DFT results

RPBE ΔSCF on r2SCAN+rVV10 geometries run on bare Cu(111), I atom (bonded to 3 Cu of the surface; one of 3 alike) of reacted GaI3 (split into GaI (on Cu) and 2 × I (on Cu)), coverage 1.14 per nm² (remark: not checked against measurements; other products may be lower) finished: BE(I 3d5/2) + Φ(adsorbate-free surface) − BE(I 3d5/2, I bonded to Ga in GaI3 gas) = -2.35 eV
PBEsol ΔSCF on r2SCAN+rVV10 geometries run on bare monoclinic ZrO2(-111), I atom (bonded to 2 Zr of the surface) of reacted TiI4 (split into I3Ti (on O and Zr) and I (on Zr)), coverage 0.75 per nm² (remark: not checked against measurements; other products may be lower) finished: core-level I 3d5/2 binding-energy shift (relative to I bonded to Ti in gaseous titanium tetraiodide) = -2.20 eV
PBEsol ΔSCF on r2SCAN+rVV10 geometries run on clean CoSi2(111) surface with Si–Co–Si trilayer termination, I atom (bonded to Si and Co of the surface; one of 2 alike) of reacted SiI4 (split into I2Si (on Co and Si) and 2 × I (on Co and Si)), coverage 0.91 per nm² (remark: not checked against measurements; other products may be lower) finished: BE(I 3d5/2) + Φ(adsorbate-free surface) − BE(I 3d5/2, I bonded to Si in SiI4 gas) = -1.72 eV
PBEsol ΔSCF on r2SCAN+rVV10 geometries run on pristine anatase TiO2(101), I atom (bonded to Ti of the surface) of reacted SiH2I2 (split into H2ISi (on O and Ti) and I (on Ti)), coverage 0.86 per nm² (remark: not checked against measurements; other products may be lower) finished: E_B(I 3d5/2) − E_B(I 3d5/2, I bonded to Si in SiH2I2 gas) = -2.68 eV
HSE06 ΔSCF on r2SCAN+rVV10 geometries run on clean β-Ga2O3(010) slab, I atom (bonded to Ga of the surface) of reacted SiH2I2 (split into SiH2 (on O) and 2 × I (on Ga)), coverage 0.73 per nm² (remark: not checked against measurements; the surface is metastable, as it has a lower form; other products may be lower) finished: E_B(I 3d5/2) − E_B(I 3d5/2, I bonded to Si in SiH2I2 gas) = -1.55 eV
HSE06 ΔSCF on r2SCAN+rVV10 geometries run on pristine monoclinic HfO2(-111), I atom (in I3Si; bonded to Si) of reacted SiI4 (split into I3Si (on Hf and O) and I (on Hf)), coverage 0.76 per nm² (remark: not checked against measurements; other products may be lower) finished: E_B(I 3d5/2) − E_B(I 3d5/2, I bonded to Si in SiI4 gas) = -0.57 eV
RPBE ΔSCF on r2SCAN+rVV10 geometries run on bare cubic TaN(100), distorted, I atom (in I2Si; bonded to Si, and to Ta of the surface; one of 2 alike) of reacted SiI4 (split into I2Si (on Ta) and 2 × I (on Ta)), coverage 0.65 per nm² (remark: not checked against measurements; the thin slab distorts; the surface is metastable, as it has a lower form; the slab is probably too thin, so it may be 0.4 eV off; other products may be lower) finished: BE(I 3d5/2) + Φ(adsorbate-free surface) − BE(I 3d5/2, I bonded to Si in SiI4 gas) = -3.49 eV
PBEsol ΔSCF on r2SCAN+rVV10 geometries run on clean TiN(100), I atom (in I3Si; bonded to Si) of reacted SiI4 (split into I3Si (on Ti) and I (on Ti)), coverage 0.86 per nm² (remark: not checked against measurements; other products may be lower; a charge-transfer final state, so the main line may lie higher) finished: BE(I 3d5/2) + Φ(adsorbate-free surface) − BE(I 3d5/2, I bonded to Si in SiI4 gas) = -3.52 eV
RPBE ΔSCF on r2SCAN+rVV10 geometries run on bare W(110), I atom (bonded to 3 W of the surface) of reacted HI (split into I (on W) and H (on W)), coverage 0.88 per nm² (remark: not checked against measurements; other products may be lower) finished: BE(I 3d5/2) + Φ(adsorbate-free surface) − BE(I 3d5/2, I bonded to H in HI gas) = -2.54 eV
PBEsol ΔSCF on r2SCAN+rVV10 geometries run on adsorbate-free Rh(111), I atom (bonded to Ti, and to 3 Rh of the surface; one of 3 alike) of intact adsorbed TiI4, coverage 1.01 per nm² (remark: not checked against measurements; partly dissociated, with a bond stretched by over 18%; at best metastable, as a reacted form is lower) finished: core-level I 3d5/2 binding-energy shift (relative to I bonded to Ti in gaseous titanium tetraiodide, after adding the adsorbate-free surface's work function) = -0.94 eV
HSE06 ΔSCF on r2SCAN+rVV10 geometries run on bare α-Al2O3(0001), I atom (bonded to Ti, and to Al of the surface; I-Ti 3.14 Å, I-surface Al 2.61 Å; one of 2 alike) of intact adsorbed TiI4, coverage 0.73 per nm² (remark: not checked against measurements; partly dissociated, with a bond stretched by over 18%; at best metastable, as a reacted form is lower) finished: core-level I 3d5/2 binding-energy shift (relative to I bonded to Ti in gaseous titanium tetraiodide) = -1.69 eV